Zn$_{2}$STe in P$\bar{4}$m2, #115 | PBE+D3 | lowest optical phonon at the zone centre (negative if imaginary) 71.28 cm⁻¹
K$_{2}$AgGaH$_{6}$ in Fm$\bar{3}$m, #225 | MACE-MPA-0 (machine-learned potential) | lowest optical phonon at the zone centre (negative if imaginary) 77.41 cm⁻¹
trirutile-type Li$_{2}$TiF$_{6}$, -1.5% biaxial strain in the (001) plane | PBEsol | lowest optical phonon at the zone centre (negative if imaginary) 64.10 cm⁻¹
MnNiAlSn in F$\bar{4}$3m, #216 | PET-OMat-S (machine-learned potential) | lowest optical phonon at the zone centre (negative if imaginary) 89.92 cm⁻¹